| crystal | system | method | remark | thermochemical threshold energy at 0 K [eV] |
|---|---|---|---|---|
| dissociative electron attachment to gas-phase RuO2(OH)2 producing RuO2(OH)⁻ and OH | - | r²SCAN-D4//ωB97X-D3(BJ) | not checked against measurements | 0.49 |
| the gas-phase ion-pair formation e⁻ + SnMeBr → SnMe⁺ + Br⁻ + e⁻ | - | CCSD(T)//ωB97X-D3(BJ) | not checked against measurements | 6.93 |
| gas-phase ion-pair formation e⁻ + BiPh3 → BiPh2⁺ + Ph⁻ + e⁻ | - | B2GP-PLYP-D3(BJ)//ωB97X-D3(BJ) | not checked against measurements | 8.33 |
| the gas-phase dissociative electron attachment e⁻ + AlH3(NCMe) → AlH3⁻ + MeCN | NCMe: acetonitrile | PBE0-D3(BJ)//ωB97X-D3(BJ) | not checked against measurements | 0.43 |
| gas-phase ion-pair formation e⁻ + PH2(tBu) → PH2⁻ + tBu⁺ + e⁻ | - | r²SCAN-D4//ωB97X-D3(BJ) | not checked against measurements | 8.07 |
| Co(CO)3⁺ + CO + 2e⁻ channel in electron ionization of gas-phase Co(CO)4 | - | ωB97M-V//ωB97X-D3(BJ) | not checked against measurements; far from the other functionals | 7.93 |
| gas-phase dissociative electron attachment e⁻ + Sn(OtBu)4 → Sn(OtBu)3⁻ + OtBu | - | PBE0-D3(BJ)//ωB97X-D3(BJ) | not checked against measurements | 0.31 |
| the gas-phase dissociative electron attachment e⁻ + Ni(MeCp)(OH) → Ni(OH)⁻ + MeCp | - | PBE0-D3(BJ)//ωB97X-D3(BJ) | not checked against measurements; a ground state's spin is unsure | 2.33 |
| gas-phase dissociative electron attachment e⁻ + SiH2Ph → SiHPh + H⁻ | - | CCSD(T)//ωB97X-D3(BJ) | not checked against measurements | 2.04 |
| gas-phase dissociative electron attachment e⁻ + Mo(NtBu)Cl → Mo(NtBu)⁻ + Cl | - | r²SCAN-D4//ωB97X-D3(BJ) | not checked against measurements | 4.44 |
| reaction Sn(O)H(g) + e⁻ → SnO(g) + H⁻(g) | - | PBE0-D3(BJ)//ωB97X-D3(BJ) | not checked against measurements | 0.30 |
| gas-phase dissociative electron attachment e⁻ + Rh(acac)(cod) → Rh(cod) + acac⁻ | acac: acetylacetonato, cod: 1,5-cyclooctadiene | PBE0-D3(BJ)//ωB97X-D3(BJ) | not checked against measurements | 1.54 |
| RuO2Br⁺ + Br + 2e⁻ channel in electron ionization of gaseous RuO2Br2 | - | B2GP-PLYP-D3(BJ)//ωB97X-D3(BJ) | not checked against measurements; a ground state's spin is unsure | 12.25 |
| CI3⁺ + Br + 2e⁻ channel in electron ionization of gaseous CBrI3 | - | B2GP-PLYP-D3(BJ)//ωB97X-D3(BJ) | this method's mean absolute error is over its lab check's limit | 9.55 |
| gas-phase dissociative electron attachment e⁻ + ZrCpBr → ZrCp + Br⁻ | - | CCSD(T)//ωB97X-D3(BJ) | not checked against measurements; a ground state's spin is unsure | 1.77 |
| the gas-phase dissociative electron attachment e⁻ + Hhfac → CF3C(OH)CC(O)CF3 + H⁻ | parent molecule: hexafluoroacetylacetone (enol) | ωB97M-V//ωB97X-D3(BJ) | not checked against measurements | 4.36 |
| gas-phase ion-pair formation e⁻ + SiCl2(NMe3) → SiCl2⁻ + NMe3⁺ + e⁻ | - | ωB97M-V//ωB97X-D3(BJ) | not checked against measurements | 7.80 |
| the gas-phase dissociative ionization e⁻ + Al(allyl)Me2 → AlMe2 + allyl⁺ + 2 e⁻ | - | r²SCAN-D4//ωB97X-D3(BJ) | not checked against measurements | 10.98 |
| the gas-phase dissociative ionization e⁻ + InMe2(CF3) → InMe(CF3) + CH3⁺ + 2 e⁻ | - | PBE0-D3(BJ)//ωB97X-D3(BJ) | not checked against measurements | 12.60 |
| gas-phase dissociative ionization e⁻ + Si(SiMe3)Cl3 → Si(SiMe3)Cl2 + Cl⁺ + 2 e⁻ | - | PBE0-D3(BJ)//ωB97X-D3(BJ) | not checked against measurements | 17.49 |
| the gas-phase dissociative ionization e⁻ + BCl3(NCMe) → BCl3 + MeCN⁺ + 2 e⁻ | NCMe: acetonitrile | B2GP-PLYP-D3(BJ)//ωB97X-D3(BJ) | not checked against measurements | 12.40 |
| gas-phase dissociative ionization e⁻ + Cu(acac)(OH2) → Cu(OH2) + acac⁺ (rearranged) + 2 e⁻ | acac: acetylacetonato | ωB97M-V//ωB97X-D3(BJ) | not checked against measurements | 12.17 |
| RuO2F2⁺ + O + 2e⁻ channel in electron ionization of gaseous RuO3F2 | - | ωB97M-V//ωB97X-D3(BJ) | not checked against measurements; spin-contaminated | 12.58 |
| gas-phase dissociative ionization e⁻ + SiH(NHtBu)2 → SiH(NHtBu) + NHtBu⁺ (rearranged) + 2 e⁻ | - | PBE0-D3(BJ)//ωB97X-D3(BJ) | not checked against measurements | 7.48 |
| gas-phase DEA reaction CBr2I2 + e⁻ → CBr2I⁻ + I | - | r²SCAN-D4//ωB97X-D3(BJ) | not checked against measurements | -0.92 |
| electron-induced cleavage of a free Al(NH2)2 molecule into neutral Al(NH2), the NH2⁺ fragment ion and 2 outgoing electrons | - | CCSD(T)//ωB97X-D3(BJ) | not checked against measurements | 13.75 |
| H⁻ + SiH2(OAc)⁺ ion-pair channel of gas-phase SiH3(OAc) under electron impact | - | r²SCAN-D4//ωB97X-D3(BJ) | not checked against measurements | 9.22 |
| gas-phase DEA reaction TiH3(SH) + e⁻ → TiH2(SH)⁻ + H | - | PBE0-D3(BJ)//ωB97X-D3(BJ) | not checked against measurements | 0.74 |
| gas-phase ion-pair formation e⁻ + AlCl(OMe) → AlCl⁻ + OCH3⁺ (rearranged) + e⁻ | - | PBE0-D3(BJ)//ωB97X-D3(BJ) | not checked against measurements | 9.84 |
| reaction TiH2F(g) + e⁻ → TiHF(g) + H⁻(g) | - | r²SCAN-D4//ωB97X-D3(BJ) | not checked against measurements | 1.97 |
| dissociative electron attachment to gas-phase PtBr2(CO) producing PtBr2⁻ and CO | - | r²SCAN-D4//ωB97X-D3(BJ) | not checked against measurements | -1.43 |
| reaction GeBrI(g) + e⁻ → GeBr(g) + I⁻(g) | - | ωB97M-V//ωB97X-D3(BJ) | not checked against measurements | -0.31 |